First-principles data

[r2SCAN] Ga [Cmce], r2SCAN structure, axes a < c < b: ballistic conductance per area (across the (001) plane) = 0.338 ×10¹⁵ S/m², ballistic conductance per area (across the (100) plane) = 0.577 ×10¹⁵ S/m², ballistic conductance per area (across the (010) plane) = 0.191 ×10¹⁵ S/m², ballistic conductance per area (across the (110) plane) = 0.519 ×10¹⁵ S/m², ballistic conductance per area (across the (101) plane) = 0.484 ×10¹⁵ S/m², ballistic conductance per area (across the (011) plane) = 0.307 ×10¹⁵ S/m²
[HSE06] ScRhGe [Pnma], r2SCAN structure, axes b < a < c: ballistic conductance per area (across the (111) plane) = 0.230 ×10¹⁵ S/m²
[r2SCAN+SOC] rock salt LuS [Fm-3m, no. 225] (remark: not checked against measurements): ballistic conductance per area (across the (001) plane) = 0.724 ×10¹⁵ S/m², ballistic conductance per area (across the (110) plane) = 0.801 ×10¹⁵ S/m², ballistic conductance per area (across the (111) plane) = 0.832 ×10¹⁵ S/m², ballistic conductance per area (mean over all planes) = 0.790 ×10¹⁵ S/m²
[HSE06] Ni3S2 [R32, no. 155], r2SCAN structure: ballistic conductance per area (across the (0001) plane) = 0.429 ×10¹⁵ S/m², ballistic conductance per area (across the (10-10) plane) = 0.470 ×10¹⁵ S/m², ballistic conductance per area (across the (11-20) plane) = 0.468 ×10¹⁵ S/m², ballistic conductance per area (across the (10-11) plane) = 0.479 ×10¹⁵ S/m²
[r2SCAN] Al3Pt2 [P-3m1, no. 164] (remark: not checked against measurements): ballistic conductance per area (across the (0001) plane) = 0.321 ×10¹⁵ S/m², ballistic conductance per area (across the (10-10) plane) = 0.483 ×10¹⁵ S/m², ballistic conductance per area (across the (11-20) plane) = 0.486 ×10¹⁵ S/m², ballistic conductance per area (across the (10-11) plane) = 0.440 ×10¹⁵ S/m², ballistic conductance per area (mean over all planes) = 0.436 ×10¹⁵ S/m²
[HSE06] RuTaTe4 [Pmn2_1, no. 31], r2SCAN structure, axes a < b < c (remark: without dispersion, so weakly bound layers or chains may lie too far apart): ballistic conductance per area (across the (001) plane) = 0.0569 ×10¹⁵ S/m², ballistic conductance per area (across the (100) plane) = 0.266 ×10¹⁵ S/m², ballistic conductance per area (across the (010) plane) = 0.0649 ×10¹⁵ S/m², ballistic conductance per area (across the (110) plane) = 0.255 ×10¹⁵ S/m², ballistic conductance per area (across the (101) plane) = 0.257 ×10¹⁵ S/m², ballistic conductance per area (across the (011) plane) = 0.0647 ×10¹⁵ S/m²
[r2SCAN+SOC] D022 Pd3Ta [I4/mmm, no. 139] (remark: not checked against measurements): ballistic conductance per area (across the (001) plane) = 0.429 ×10¹⁵ S/m², ballistic conductance per area (across the (100) plane) = 0.496 ×10¹⁵ S/m², ballistic conductance per area (across the (110) plane) = 0.537 ×10¹⁵ S/m², ballistic conductance per area (across the (101) plane) = 0.482 ×10¹⁵ S/m², ballistic conductance per area (across the (111) plane) = 0.525 ×10¹⁵ S/m², ballistic conductance per area (mean over all planes) = 0.490 ×10¹⁵ S/m²
[PBEsol] LaRhGe2 [Cmcm], r2SCAN structure, axes c < a < b: ballistic conductance per area (across the (111) plane) = 0.598 ×10¹⁵ S/m²
[LAK] Ca2Pd2Ge [Fdd2], r2SCAN structure, axes c < a < b: ballistic conductance per area (across the (111) plane) = 0.0848 ×10¹⁵ S/m²
[PBEsol] Pd5La3Si [Imma, no. 74], r2SCAN structure, axes a < c < b: ballistic conductance per area (across the (111) plane) = 0.283 ×10¹⁵ S/m²
[r2SCAN+SOC] CuHf4P [P4/mcc, no. 124], r2SCAN structure: ballistic conductance per area (across the (001) plane) = 0.465 ×10¹⁵ S/m², ballistic conductance per area (across the (100) plane) = 0.356 ×10¹⁵ S/m², ballistic conductance per area (across the (110) plane) = 0.368 ×10¹⁵ S/m², ballistic conductance per area (across the (101) plane) = 0.446 ×10¹⁵ S/m², ballistic conductance per area (across the (111) plane) = 0.438 ×10¹⁵ S/m²
[HSE06] CoScB4 [Pbam, no. 55], r2SCAN structure, axes c < a < b: ballistic conductance per area (across the (001) plane) = 0.397 ×10¹⁵ S/m², ballistic conductance per area (across the (100) plane) = 0.456 ×10¹⁵ S/m², ballistic conductance per area (across the (010) plane) = 0.408 ×10¹⁵ S/m², ballistic conductance per area (across the (110) plane) = 0.447 ×10¹⁵ S/m², ballistic conductance per area (across the (101) plane) = 0.420 ×10¹⁵ S/m², ballistic conductance per area (across the (011) plane) = 0.405 ×10¹⁵ S/m²
[LAK] Ti3SiC2 [P6_3/mmc, no. 194] (remark: not checked against measurements): ballistic conductance per area (across the (0001) plane) = 0.483 ×10¹⁵ S/m², ballistic conductance per area (across the (10-10) plane) = 0.472 ×10¹⁵ S/m², ballistic conductance per area (across the (11-20) plane) = 0.474 ×10¹⁵ S/m², ballistic conductance per area (across the (10-11) plane) = 0.482 ×10¹⁵ S/m², ballistic conductance per area (mean over all planes) = 0.505 ×10¹⁵ S/m²
[HSE06] ZrAu3 [Pmmn], with the a axis shorter than b (remark: not checked against measurements): ballistic conductance per area (across the (111) plane) = 0.503 ×10¹⁵ S/m², ballistic conductance per area (mean over all planes) = 0.525 ×10¹⁵ S/m²
[r2SCAN+SOC] Pd3Te2 [Cmcm], r2SCAN structure, axes a < c < b: ballistic conductance per area (across the (111) plane) = 0.583 ×10¹⁵ S/m²
[LAK] Cu3Au-type Ir3Ti, r2SCAN structure: ballistic conductance per area (across the (001) plane) = 0.916 ×10¹⁵ S/m², ballistic conductance per area (across the (110) plane) = 0.870 ×10¹⁵ S/m², ballistic conductance per area (across the (111) plane) = 0.886 ×10¹⁵ S/m²
[PBEsol] In2Li3 [R-3m, no. 166], r2SCAN structure: ballistic conductance per area (across the (0001) plane) = 0.374 ×10¹⁵ S/m², ballistic conductance per area (across the (10-10) plane) = 0.466 ×10¹⁵ S/m², ballistic conductance per area (across the (11-20) plane) = 0.470 ×10¹⁵ S/m², ballistic conductance per area (across the (10-11) plane) = 0.451 ×10¹⁵ S/m²
[r2SCAN+SOC] Heusler AlZrCu2 [Fm-3m, no. 225], r2SCAN structure: ballistic conductance per area (across the (001) plane) = 0.566 ×10¹⁵ S/m², ballistic conductance per area (across the (110) plane) = 0.604 ×10¹⁵ S/m², ballistic conductance per area (across the (111) plane) = 0.642 ×10¹⁵ S/m²
[LAK] SnAgLu [P6_3mc, no. 186], r2SCAN structure: ballistic conductance per area (across the (0001) plane) = 0.0861 ×10¹⁵ S/m², ballistic conductance per area (across the (10-10) plane) = 0.139 ×10¹⁵ S/m², ballistic conductance per area (across the (11-20) plane) = 0.142 ×10¹⁵ S/m², ballistic conductance per area (across the (10-11) plane) = 0.130 ×10¹⁵ S/m²
[LAK] Chevrel-type Mo6CdS8, r2SCAN structure: ballistic conductance per area (across the (0001) plane) = 0.241 ×10¹⁵ S/m², ballistic conductance per area (across the (10-10) plane) = 0.225 ×10¹⁵ S/m², ballistic conductance per area (across the (11-20) plane) = 0.223 ×10¹⁵ S/m², ballistic conductance per area (across the (10-11) plane) = 0.245 ×10¹⁵ S/m²
[LAK] half-Heusler MgAuSn [F-43m] (remark: not checked against measurements): ballistic conductance per area (across the (001) plane) = 0.632 ×10¹⁵ S/m², ballistic conductance per area (across the (110) plane) = 0.616 ×10¹⁵ S/m², ballistic conductance per area (across the (111) plane) = 0.640 ×10¹⁵ S/m², ballistic conductance per area (mean over all planes) = 0.630 ×10¹⁵ S/m²
[LAK] rock-salt ScP [Fm-3m], r2SCAN structure: ballistic conductance per area (across the (001) plane) = 0.122 ×10¹⁵ S/m², ballistic conductance per area (across the (110) plane) = 0.125 ×10¹⁵ S/m², ballistic conductance per area (across the (111) plane) = 0.127 ×10¹⁵ S/m²
[RPBE] LaPt [Cmcm] (remark: not checked against measurements): ballistic conductance per area (across the (001) plane) = 0.752 ×10¹⁵ S/m², ballistic conductance per area (across the (100) plane) = 0.590 ×10¹⁵ S/m², ballistic conductance per area (across the (010) plane) = 0.500 ×10¹⁵ S/m², ballistic conductance per area (across the (110) plane) = 0.599 ×10¹⁵ S/m², ballistic conductance per area (across the (101) plane) = 0.703 ×10¹⁵ S/m², ballistic conductance per area (across the (011) plane) = 0.718 ×10¹⁵ S/m²
[HSE06] ReNbSi [Ima2, no. 46], r2SCAN structure, axes c < a < b: ballistic conductance per area (across the (001) plane) = 0.107 ×10¹⁵ S/m², ballistic conductance per area (across the (100) plane) = 0.132 ×10¹⁵ S/m², ballistic conductance per area (across the (010) plane) = 0.149 ×10¹⁵ S/m², ballistic conductance per area (across the (110) plane) = 0.138 ×10¹⁵ S/m², ballistic conductance per area (across the (101) plane) = 0.137 ×10¹⁵ S/m², ballistic conductance per area (across the (011) plane) = 0.128 ×10¹⁵ S/m²
[r2SCAN] Ru5Si3 [Pbam, no. 55], r2SCAN structure, axes c < a < b: ballistic conductance per area (across the (111) plane) = 0.551 ×10¹⁵ S/m²
[r2SCAN+SOC] TiPt8 [I4/mmm] (remark: not checked against measurements): ballistic conductance per area (across the (001) plane) = 0.892 ×10¹⁵ S/m², ballistic conductance per area (across the (100) plane) = 0.806 ×10¹⁵ S/m², ballistic conductance per area (across the (110) plane) = 0.788 ×10¹⁵ S/m², ballistic conductance per area (across the (101) plane) = 0.883 ×10¹⁵ S/m², ballistic conductance per area (across the (111) plane) = 0.873 ×10¹⁵ S/m², ballistic conductance per area (mean over all planes) = 0.842 ×10¹⁵ S/m²
[PBEsol] vulcanite CuTe [Pmmn, no. 59], r2SCAN structure, axes a < b < c (remark: without dispersion, so weakly bound layers or chains may lie too far apart; the lattice has imaginary phonons at 295 K in one or more functionals): ballistic conductance per area (across the (001) plane) = 0.0644 ×10¹⁵ S/m², ballistic conductance per area (across the (100) plane) = 0.609 ×10¹⁵ S/m², ballistic conductance per area (across the (010) plane) = 0.456 ×10¹⁵ S/m², ballistic conductance per area (across the (110) plane) = 0.640 ×10¹⁵ S/m², ballistic conductance per area (across the (101) plane) = 0.558 ×10¹⁵ S/m², ballistic conductance per area (across the (011) plane) = 0.402 ×10¹⁵ S/m²
[HSE06] CaCu5-type Cu5Sr (remark: not checked against measurements): ballistic conductance per area (across the (0001) plane) = 0.872 ×10¹⁵ S/m², ballistic conductance per area (across the (10-10) plane) = 0.557 ×10¹⁵ S/m², ballistic conductance per area (across the (11-20) plane) = 0.580 ×10¹⁵ S/m², ballistic conductance per area (across the (10-11) plane) = 0.793 ×10¹⁵ S/m², ballistic conductance per area (mean over all planes) = 0.697 ×10¹⁵ S/m²
[LAK] AuScSi [P-6m2, no. 187], r2SCAN structure: ballistic conductance per area (across the (0001) plane) = 0.0606 ×10¹⁵ S/m², ballistic conductance per area (across the (10-10) plane) = 0.0668 ×10¹⁵ S/m², ballistic conductance per area (across the (11-20) plane) = 0.0669 ×10¹⁵ S/m², ballistic conductance per area (across the (10-11) plane) = 0.0690 ×10¹⁵ S/m²
[PBEsol] cementite-type Pd3P, r2SCAN structure, axes c < a < b: ballistic conductance per area (across the (001) plane) = 0.460 ×10¹⁵ S/m², ballistic conductance per area (across the (100) plane) = 0.449 ×10¹⁵ S/m², ballistic conductance per area (across the (010) plane) = 0.401 ×10¹⁵ S/m², ballistic conductance per area (across the (110) plane) = 0.452 ×10¹⁵ S/m², ballistic conductance per area (across the (101) plane) = 0.445 ×10¹⁵ S/m², ballistic conductance per area (across the (011) plane) = 0.440 ×10¹⁵ S/m²
[PBEsol] AgPd2Ca2 [Immm, no. 71], r2SCAN structure, axes a < b < c: ballistic conductance per area (across the (001) plane) = 0.356 ×10¹⁵ S/m², ballistic conductance per area (across the (100) plane) = 0.454 ×10¹⁵ S/m², ballistic conductance per area (across the (010) plane) = 0.475 ×10¹⁵ S/m², ballistic conductance per area (across the (110) plane) = 0.468 ×10¹⁵ S/m², ballistic conductance per area (across the (101) plane) = 0.463 ×10¹⁵ S/m², ballistic conductance per area (across the (011) plane) = 0.450 ×10¹⁵ S/m²
[r2SCAN+SOC] CuS2 [Pnnm, no. 58] (remark: not checked against measurements): ballistic conductance per area (across the (001) plane) = 0.583 ×10¹⁵ S/m², ballistic conductance per area (across the (100) plane) = 0.710 ×10¹⁵ S/m², ballistic conductance per area (across the (010) plane) = 0.491 ×10¹⁵ S/m², ballistic conductance per area (across the (110) plane) = 0.663 ×10¹⁵ S/m², ballistic conductance per area (across the (101) plane) = 0.614 ×10¹⁵ S/m², ballistic conductance per area (across the (011) plane) = 0.582 ×10¹⁵ S/m²